DFT results

When CuSiSe [No. 164] is calculated with r2SCAN+rVV10, the calculated band gap is 0.00 eV.
When langasite-type Sr3Fe3NbSi2O14 is calculated with harmonic phonons in HSE06 (as a correction to r2SCAN's, with PBEsol+U's Born charges), the root-mean-square displacement of Sr along one axis at 298 K by HSE06 is 0.098 Å and the mean frequency of Sr's vibrations by HSE06 is 124 cm⁻¹.
When Fe8Co7Ni [No. 160] is calculated with PBEsol, the mean spin polarisation of a current that phonons alone scatter is 96 %, the largest spin polarisation along any direction of a current that phonons alone scatter is 96 %, the size of the mean spin polarisation of a current that phonons alone scatter is 96 % and the phonon-limited resistivity at 300 K along the best direction is 3.03 μΩ cm.
We ran DD-r2SCANH with spin-orbit coupling on Lu2I5Cl [No. 22] and found that its excess of the least direct gap over the band gap by DD-r2SCANH is 0.05 eV.
We ran r2SCAN+rVV10 on Ga4SnSb2Te [No. 121] and found that its volume is 28.9 Å³ per atom.
When SrPa2O6 [No. 164] is calculated with HSE06, the formation energy is -3.72 eV per atom.
When Pd4TeSe3 [No. 160] is calculated with rev-vdW-DF2, the magnetic moment is 0.00 μB per atom.
We ran r2SCAN+rVV10 on Ga2GeTe [No. 115] and found that its calculated band gap is 0.65 eV.
We ran r2SCAN on Ag2MgF8 [No. 14] and found that its bulk modulus is 31 GPa.
We ran r2SCAN on W2Re6B [P-3m1] and found that its formation energy is 0.09 eV per atom.
When ScRuNOF6 [No. 46] is calculated with BSE on r2SCAN, the linear dichroism of the O K edge is 7.54 Mb and the depth of the O K edge's first peak under the conduction band by the Bethe-Salpeter equation is 5.3 eV.
When Dy2CdGe2 [P4/mbm] is calculated with phonons alone in r2SCAN, at 300 K, the mean free path of electrons at 300 K in r2SCAN is 8.4 nm.
We ran r2SCAN+U on FeTiTaO6 [No. 102] and found that its volume is 10.9 Å³ per atom.
When VMo [No. 227] (spin-orbit: if heavy) is calculated with r2SCAN, the logarithmic mean energy of the phonons that couple is 19.5 meV, the London penetration depth without defects in r2SCAN, with any correction for spin-orbit coupling is 32 nm, the coherence length without defects in r2SCAN, with any correction for spin-orbit coupling is 2573 nm and the product of λ and the phonons' mean square energy in r2SCAN, with any correction for spin-orbit coupling is 250 meV².
We ran r2SCAN on Ta4MoC4 [I4/m] and found that its formation energy is -0.62 eV per atom.
When K2ZrO3 [P63/mcm] is calculated with HSE06+D3, the calculated band gap is 5.85 eV.